formula  symmetry  theory  universal anisotropic index
WMo3Te2Se2S4  P3m1  r²SCAN+rVV10  3.3